DFT results

Cd3Zn2TeSe4 (Cm) | DFT (r2SCAN) | electron effective mass: 0.10 m0
SnCdSCl2 (Cmcm, orthorhombic) | DFT-LDA | electron effective mass: 0.41 m0
CuSO4 (cupric sulfate) (P2_1/m, monoclinic), freestanding sheet, N = 3 layers | r2SCAN+D4 (remark: not the ground state; doubtful) | electron effective mass: 3.63 m0
Cs2TaVCl12 (P2/m) | DFT (r2SCAN) (remark: doubtful) | electron effective mass: 3.29 m0